Ag2CuF4 (Cmce), +0.5% biaxial strain in the (001) plane by DFT-PBEsol → hole mass (harmonic mean over directions) 1.591 m_e, largest spin moment on one atom 0.640 μB, energy relative to the unstrained cell 0.118 meV/atom, mean in-plane stress, positive in tension 0.376 GPa
LiTaS3 (Pnma), +3% biaxial strain in the (010) plane by DFT (r2SCAN) → hole mass (harmonic mean over directions) 1.456 m_e
SnCl3Br (Pmn21), at 1 GPa by rev-vdW-DF2 → hole mass (harmonic mean over directions) 1.645 m_e
Ag2RaSiSe4 (#23) by DFT (r2SCAN) → hole mass (harmonic mean over directions) 0.390 m_e
Ag3KRb2Sb2 (#166), +2% equibiaxial strain in (10-10) by mBJ (remark: doubtful) → hole mass (harmonic mean over directions) 0.940 m_e
ordered W0.75Mo0.25S2 (#44), -1% equibiaxial strain in (010) by rev-vdW-DF2 → hole mass (harmonic mean over directions) 0.765 m_e, energy relative to the unstrained cell 3.487 meV/atom, mean in-plane stress, positive in tension -2.987 GPa
AlPTe2Se2 (#1) by PBEsol+D3(BJ) (remark: doubtful) → hole mass (harmonic mean over directions) 0.741 m_e
BiKBaTe3 (#11) by DFT (r2SCAN) → hole mass (harmonic mean over directions) 1.108 m_e
C24H16 (#4) by DFT (LDA) (remark: doubtful) → hole mass (harmonic mean over directions) 3.581 m_e
C6HF5O (#9), [100] axis strained uniaxially by -1% by rVV10 (remark: doubtful) → hole mass (harmonic mean over directions) 6.297 m_e
ordered Zr0.25Hf0.75Se2 (#166) by r²SCAN+rVV10 → hole mass (harmonic mean over directions) 0.277 m_e
SnRhTiLi (#216) by DFT (r2SCAN) (remark: doubtful) → hole mass (harmonic mean over directions) 0.925 m_e
Al4BP5 (#160) by optB88-vdW → hole mass (harmonic mean over directions) 0.344 m_e
C6H8B2Te4 (#2) by r²SCAN+D3(BJ) → hole mass (harmonic mean over directions) 1.438 m_e
HfRb4Te4 (#121) by DFT (r2SCAN) → hole mass (harmonic mean over directions) 2.228 m_e
C14H8Hg2I4S6 (P-1), +1.5% biaxial strain in the (001) plane by r²SCAN+D3(BJ) (remark: doubtful) → hole mass (harmonic mean over directions) 2.081 m_e
PdMgO3 (#194) by DFT-PBEsol → hole mass (harmonic mean over directions) 2.112 m_e
CdInGaGeN4 (I-4), -3% uniaxial strain along [100] by MS0 → hole mass (harmonic mean over directions) 0.319 m_e, energy relative to the unstrained cell 5.024 meV/atom, uniaxial stress, positive in tension -3.923 GPa
FeMgRbCsH6 (#156) by DFT (LDA) (remark: doubtful) → hole mass (harmonic mean over directions) 7.931 m_e
fergusonite gadolinium niobate by DFT (r2SCAN) → hole mass (harmonic mean over directions) 1.662 m_e, largest spin moment on one atom 6.934 μB
Cd2Pb4O4BrCl3 (#1), -1.5% equibiaxial strain in (010) by r²SCAN+rVV10+SOC → hole mass (harmonic mean over directions) 1.114 m_e
ScAgSe2 (#156) by PBEsol+U → hole mass (harmonic mean over directions) 0.305 m_e
BaSbO3 (#12), [001] axis strained uniaxially by +1.5% by DFT (r2SCAN) (remark: doubtful) → hole mass (harmonic mean over directions) 0.617 m_e
C2H12Ga2N2 (#14) by rVV10 (remark: doubtful) → hole mass (harmonic mean over directions) 2.260 m_e
Na2SiMoN4 (I-4), +3% biaxial strain in the (001) plane by HISS (remark: doubtful) → hole mass (harmonic mean over directions) 1.773 m_e
InKP2S7 (#5) by hybrid DFT (HSE06) (remark: doubtful) → hole mass (harmonic mean over directions) 1.151 m_e
Zn5Hg2S7 (#119) by DFT-PBEsol → hole mass (harmonic mean over directions) 0.344 m_e, shear modulus (Hill average) 27.20 GPa, Young's modulus (Hill average) 72.57 GPa, elastic constant C11 116.1 GPa, elastic constant C12 38.02 GPa
Sc3O4Br (P4/mmm) by DFT-PBEsol (remark: doubtful) → hole mass (harmonic mean over directions) 0.929 m_e
Al2In4P5As (#156) by DFT-PBEsol → hole mass (harmonic mean over directions) 0.208 m_e
r-boron nitride (#160) by vdW-DF-C09 → hole mass (harmonic mean over directions) 0.907 m_e
GaKGeO4 (#82) by DFT-PBEsol (remark: doubtful) → hole mass (harmonic mean over directions) 3.411 m_e
KTlCdSiS4 (I222) by TASK → hole mass (harmonic mean over directions) 1.614 m_e